DFT results

When the recoil ejection of Ga from the surface of adsorbate-free GaP(110) (single trajectory, Ga bonded to 3 P atoms of the slab and 0.60 Å lower than the highest atom, given 7.103 eV of kinetic energy along the outward normal, 1.25 nm² supercell, T = 0 K) is calculated with r²SCAN molecular dynamics, the kinetic energy of Ga along the surface normal at t = 13.39 fs is 6.23 eV, the kinetic energy of Ga along the surface normal at t = 24.66 fs is 5.03 eV, the kinetic energy of Ga along the surface normal at t = 40.1 fs is 3.79 eV, the kinetic energy of Ga along the surface normal at t = 54.31 fs is 3.41 eV, the kinetic energy of Ga along the surface normal at t = 72.34 fs is 2.98 eV and the kinetic energy of Ga along the surface normal at t = 91.89 fs is 2.43 eV.